Calculated properties

Task: estimate the RPBE on rescaled r2SCAN geometries result for migration of the O interstitial in orthorhombic ZrSi₂ (Cmcm) (remark: not checked against measurements; an unconverged hop may be higher).
Answer: migration barrier for diffusion within the (010) plane (without zero-point energy) 0.66 eV and migration barrier for diffusion within the (010) plane (with zero-point energy from r2SCAN) 0.64 eV